crystal & space group & theory & result \\
\hline
C$_5$H$_5$Br$_2$N$_3$ & Pbcn & r2SCAN+rVV10 & average Bader volume of C 8.6 Å^3; average Bader volume of H 3.7 Å^3; average Bader volume of N 14.9 Å^3; average Bader volume of Br 33.3 Å^3 \\
V4SiTe4 & Pbam & r2SCAN+rVV10 & average Bader volume of V 10.9 Å^3; average Bader volume of Si 14.6 Å^3; average Bader volume of Te 37.6 Å^3 \\
Sn$_3$Mo$_2$Zr$_4$C$_3$ & C2/c & r2SCAN & average Bader volume of Zr 13.6 Å^3; average Bader volume of Mo 15.6 Å^3; average Bader volume of Sn 25.7 Å^3; average Bader volume of C 12.7 Å^3 \\
InCu$_4$Ba$_2$Ge$_3$ & P$\bar{4}$m2 & r2SCAN & average Bader volume of Ba 24.8 Å^3; average Bader volume of Cu 16.9 Å^3; average Bader volume of In 22.4 Å^3; average Bader volume of Ge 22.7 Å^3 \\
Eu$_2$AsI & R$\bar{3}$m & r2SCAN+rVV10 & average Bader volume of Eu 22.1 Å^3; average Bader volume of As 39.3 Å^3; average Bader volume of I 45.9 Å^3 \\
GaPt$_2$Ba & P6$_3$/mmc & r2SCAN & average Bader volume of Ba 27.7 Å^3; average Bader volume of Pt 25.4 Å^3; average Bader volume of Ga 16.6 Å^3 \\
HfInLiCl$_6$ & P$\bar{3}$1c & r2SCAN+rVV10 & average Bader volume of Li 3.6 Å^3; average Bader volume of In 30.8 Å^3; average Bader volume of Hf 11.5 Å^3; average Bader volume of Cl 32.5 Å^3 \\
AlInSr$_2$ & Amm2 & r2SCAN & average Bader volume of Sr 23.7 Å^3; average Bader volume of In 47.9 Å^3; average Bader volume of Al 41.8 Å^3 \\
SnPd$_2$Y & P6$_3$/mmc & r2SCAN & average Bader volume of Y 15.1 Å^3; average Bader volume of Pd 21.6 Å^3; average Bader volume of Sn 22.3 Å^3 \\
Zn$_6$Ti$_5$Zr & Immm & r2SCAN & average Bader volume of Zr 16.1 Å^3; average Bader volume of Ti 12.3 Å^3; average Bader volume of Zn 18.7 Å^3 \\
RuMgP & Pnma & r2SCAN & average Bader volume of Mg 5.5 Å^3; average Bader volume of Ru 19.4 Å^3; average Bader volume of P 18.9 Å^3 \\
AuHf$_2$C & P6$_3$/mmc & r2SCAN & average Bader volume of Hf 13.0 Å^3; average Bader volume of Au 25.6 Å^3; average Bader volume of C 14.0 Å^3 \\
BiAg$_5$Se$_6$ & C2/m & r2SCAN & average Bader volume of Ag 19.2 Å^3; average Bader volume of Bi 23.3 Å^3; average Bader volume of Se 25.6 Å^3 \\
YLaTe$_3$ & Pnma & r2SCAN+rVV10 & average Bader volume of La 22.9 Å^3; average Bader volume of Y 16.7 Å^3; average Bader volume of Te 40.6 Å^3 \\
Pd$_5$IrSc$_6$ & Cmmm & r2SCAN & average Bader volume of Sc 10.6 Å^3; average Bader volume of Ir 27.4 Å^3; average Bader volume of Pd 24.1 Å^3 \\
V7Sn & I4/mmm & r2SCAN & average Bader volume of V 13.3 Å^3; average Bader volume of Sn 22.6 Å^3 \\
In$_3$Hg$_4$Li$_4$ & P2/m & r2SCAN & average Bader volume of Li 3.8 Å^3; average Bader volume of Hg 31.4 Å^3; average Bader volume of In 28.9 Å^3 \\
Ni$_8$Ge$_2$P & Immm & r2SCAN & average Bader volume of Ni 10.8 Å^3; average Bader volume of Ge 12.8 Å^3; average Bader volume of P 12.2 Å^3 \\
C$_4$H$_6$N$_{11}$NaO$_2$ & C2/c & r2SCAN+rVV10 & average Bader volume of Na 9.5 Å^3; average Bader volume of C 6.6 Å^3; average Bader volume of O 21.7 Å^3; average Bader volume of N 13.2 Å^3; average Bader volume of H 3.1 Å^3 \\
ZrS & P63/mmc & r2SCAN & average Bader volume of Zr 14.5 Å^3; average Bader volume of S 20.9 Å^3 \\
AgPtPd$_3$ & C2/m & r2SCAN & average Bader volume of Pd 15.2 Å^3; average Bader volume of Pt 16.7 Å^3; average Bader volume of Ag 15.0 Å^3 \\
AgScGe & P$\bar{6}$2m & r2SCAN & average Bader volume of Sc 11.9 Å^3; average Bader volume of Ag 20.3 Å^3; average Bader volume of Ge 22.9 Å^3 \\
Co$_2$Sc$_3$Ge$_4$ & C2/m & r2SCAN & average Bader volume of Sc 11.3 Å^3; average Bader volume of Co 14.2 Å^3; average Bader volume of Ge 21.5 Å^3 \\
Nb5Al2C3 & R-3m & r2SCAN & average Bader volume of Nb 13.9 Å^3; average Bader volume of Al 17.9 Å^3; average Bader volume of C 11.1 Å^3 \\